RbBaPS₄ in Pnma, #62 was studied in r2SCAN+rVV10, where its 4p-projected electron count per Rb site in the occupied bands equals 6.0, its normalized first moment of the occupied Rb 4p projected density of states about the VBM equals -10.38 eV, its 5p-projected electron count per Ba site in the occupied bands equals 6.0, its normalized first moment of the occupied Ba 5p projected density of states about the VBM equals -11.96 eV, its 3p-projected electron count per P site in the occupied bands equals 2.8 and its 3p-projected electron count per S site in the occupied bands equals 4.9.